Calculated properties

When interstitial H in amorphous InGaZnO4 of low density (5.53 g/cm³) (mean over 3 sites with 3 In around the hydroxyl's O) is calculated with HSE06 (remark: a learned potential made the glass; not checked against measurements), the lowest single-step proton hopping barrier between O atoms, charge state +1 is 0.64 eV.
When single hydrogen atom at an oxygen vacancy site in amorphous In-Ga-Zn oxide, cation ratio In:Ga:Zn = 2:1:1 (mean over sites) is calculated with HISS (remark: a learned potential made the glass; not checked against measurements), the lowest activation energy for one-step transfer of H from metal to oxygen forming OH, charge +1 is 1.49 eV and the lowest single-jump barrier, M–H → M′–H, charge +1 is 1.85 eV.
We ran DD-PBE0 on molecular H$_{2}$ trapped interstitially in an amorphous In/Ga/Zn oxide, In:Ga:Zn = 10:1:1 (mean over sites beside voids) (remark: a learned potential made the glass; not checked against measurements) and found that its minimum ΔE‡ for H$_{2}$ → M–H + OH in one hop (charge state 0) is 0.43 eV and its lowest single-hop migration barrier of H$_{2}$ in charge state 0 is 1.03 eV.
When an O vacancy in amorphous Ga-Zn oxide (Ga:Zn = 1:2) (mean over sites) is calculated with DD-PBE0 (remark: a learned potential made the glass; not checked against measurements; in r2SCAN it would probably ionise first at most sites; a larger cell would probably lower r2SCAN's barrier at some sites), the minimum activation energy for a single vacancy jump, charge state 0 is 1.69 eV.